According to r²SCAN, La2RuIrC4 in Pc has a V/N of 15 Å³/atom.